| crystal | theory | remark | thermochemical threshold energy at 0 K [eV] |
|---|---|---|---|
| the gas-phase dissociative electron attachment e⁻ + HfCp(OMe) → Hf(OMe) + Cp⁻ | B2GP-PLYP-D3(BJ)//ωB97X-D3(BJ) | not checked against measurements | 2.56 |
| gas-phase ion-pair formation e⁻ + ZnH(iPr) → Zn(iPr)⁺ + H⁻ + e⁻ | B2GP-PLYP-D3(BJ)//ωB97X-D3(BJ) | not checked against measurements | 9.33 |
| gas-phase dissociative ionization e⁻ + GaMe2(iBu) → GaMe2⁺ + iBu + 2 e⁻ | ωB97M-V//ωB97X-D3(BJ) | not checked against measurements | 8.99 |
| the gas-phase ion-pair formation e⁻ + InMe2(OSiH3) → InMe2⁺ + SiH3O⁻ + e⁻ | PBE0-D3(BJ)//ωB97X-D3(BJ) | not checked against measurements | 6.87 |